Simulation summary

* alpha-tellurium(IV) oxide, bromine-on-oxygen substitution (BrO), 1 in 16: DD-r2SCANH (remark: doubtful) computed widest gap near the Fermi level 2.007 eV; vs observed: undoped TeO2 (α, P41212): optical gap = 3.75 eV
* SiGe (100) in Pmma, 7.8 Å film, hydrogen-capped: DFT (LDA) electron affinity 3.63 eV
* BaSeP2O8 in C2/m: DFT-PBEsol energy of formation -2.09 eV/atom
* lithium strontium selenide Li2SrSe2 in P-3m1, neutral selenium vacancy (VSe), 30-atom cell: DFT-PBEsol computed widest gap near the Fermi level 1.635 eV, computed gap between filled and empty levels 0.889 eV
* niobium aluminum carbide Nb3Al2C in P4132, (001) slab, 5.3 Å film: DFT-PBEsol work function 3.88 eV
* Sc-Ir-Zn compound Sc5IrZn4 in P4/mmm, (101) slab, 12.8 Å film: r2SCAN+rVV10 computed band gap 0.00 eV
* VTaO4 in I-4m2, neutral V vacancy, 30-atom cell, from the pure elements: r2SCAN+D3(BJ) (remark: doubtful: it includes the strain energy of another functional's geometry) defect formation energy 3.40 eV
* Co-Pt-Pd-Ni compound CoPtPdNi in I-4m2, (100) slab, 7.5 Å film: BLYP density of states within about 0.2 eV of the Fermi level 1.470 states/eV per atom, spin polarisation near the Fermi level -65.69 %, largest spin moment on one atom 2.002 μB
* CaLa3InSnGe4 in Pm: SevenNet-l3i5 (machine-learned potential) energy of formation -0.75 eV/atom
* Mg-Ir-Zn compound Mg2Ir3Zn6, slab cut parallel to the (100) plane, about 9 Å thick (on the ordered crystal's own axes), with Cd for the outermost Mg: DFT (r2SCAN) density of states within about 0.2 eV of the Fermi level 0.430 states/eV per atom
* Zr4NbC4 in I4/m, (001) surface, 9.3 Å film: MGGAC work function 3.38 eV
* Ru-Rh-Al compound Ru2RhAl3 in P4/mmm, neutral aluminum vacancy (VAl) (next to 4 Rh and 4 Ru), 24-atom cell, from the pure elements: DFT-PBEsol defect formation energy 4.39 eV
* chromium rhodium telluride CrRh2Te4 in C2/m, (110) slab, 7.5 Å film: hybrid DFT (HSE06) density of states within about 0.2 eV of the Fermi level 0.135 states/eV per atom, spin polarisation near the Fermi level 57.43 %, largest spin moment on one atom 3.626 μB
* magnesium zinc oxide Mg3ZnO4 in C2/c: DFT (r2SCAN) lattice constant a 10.33 Å, lattice constant b 5.969 Å, lattice constant c 5.173 Å
* La2AgBi in P4/mmm, neutral Ag-on-Bi antisite, 32-atom cell: MS0 density of states within about 0.4 eV of the Fermi level 0.887 states/eV per atom
* Pt7Sn3 in C2/m, (100) surface, 7.6 Å film: r2SCAN+SOC density of states within about 0.2 eV of the Fermi level 0.475 states/eV per atom
* W-Rh-Co compound W2Rh3Co3 in P-6m2: hybrid DFT (HSE06) density of states within about 0.4 eV of the Fermi level 0.348 states/eV per atom, spin polarisation near the Fermi level 2.14 %, largest spin moment on one atom 1.837 μB
* A15 V3Sn, silver-on-vanadium substitution (Ag_V), 1 in 24: DFT-PBEsol density of states within about 0.4 eV of the Fermi level 1.115 states/eV per atom
* Ta-Ir compound Ta7Ir6 in R-3m, (10-11) slab, 8.9 Å film: hybrid DFT (HSE06) computed band gap 0.00 eV
* V2Ru3Ir3 in P-6m2, neutral Ru vacancy, 24-atom cell: mBEEF density of states within about 0.4 eV of the Fermi level 0.897 states/eV per atom
* Pd (palladium) in Fm-3m, lithium substitutional (LiPd), 1 in 27: r2SCAN+SOC density of states within about 0.4 eV of the Fermi level 1.546 states/eV per atom
* magnesium manganese nitride Mg3MnN3 in Cmcm, neutral nitrogen vacancy (VN) (5-fold site), 28-atom cell: DFT-PBEsol (remark: doubtful: the moment doesn't fit the electron count, so bands are partly filled on this k-mesh) net spin moment of the cell 0.677 μB, largest spin moment on one atom 2.098 μB
* Ti2Ir2Co2ZnAl in P-4m2: DFT (r2SCAN) lattice constant a 4.226 Å, lattice constant c 5.979 Å
* Sc-Au compound ScAu4 in C2/m: vdW-DF3-opt2 (remark: doubtful: the average over energy may be far from the value at the Fermi level itself, and can even change the other way) density of states within about 0.4 eV of the Fermi level 0.280 states/eV per atom
* chalcopyrite silver selenogallate, cadmium-on-gallium substitution (CdGa), 1 in 10: hybrid DFT (HSE06) (remark: doubtful: it includes the strain energy of another functional's geometry) substitution energy 1.43 eV
* silver thallium vanadium chloride AgTl2VCl6, slab cut parallel to the (10-10) plane, about 12 Å thick (on the ordered crystal's own axes), with F for the outermost Cl: DFT (r2SCAN) ionization energy 5.38 eV
* calcium chromium fluoride CaCrF6 in R-3, bismuth-on-calcium substitution (BiCa), 1 in 4: DFT (r2SCAN) (remark: doubtful) substitution energy 4.08 eV
* gadolinium iron boride GdFe2B2 in I4/mmm, (101) slab, 13.4 Å film: DFT-PBEsol mean distance to the nearest neighbour 2.110 Å, distance between the film's outermost nuclei 11.57 Å, shortest distance between two atoms 1.929 Å
* carbon nitride imide (HC2N3), (110) slab, 7.7 Å film: optB86b-vdW ionization energy 6.73 eV
* Hf4In2BN in P-3m1: DFT-PBEsol bulk modulus 131 GPa
* SrMgZn2Ge2 in P-3m1: PET-OMat-S (machine-learned potential) energy of formation -0.33 eV/atom
* cobalt nickel arsenide CoNiAs in Pnma, neutral arsenic-on-cobalt antisite defect (AsCo), 24-atom cell: DFT-PBEsol mean outward shift of the defect site's first shell of neighbours 0.008 Å, largest shift of a host atom 0.997 Å